{"formula": "LaTeSe2O", "sg": "P4/nmm", "case": "(100) face, film 8.2 angstroms in thickness", "xc": "PBEsol", "N(E) within ~0.2 eV of E_F [states/eV per atom]": 0.303}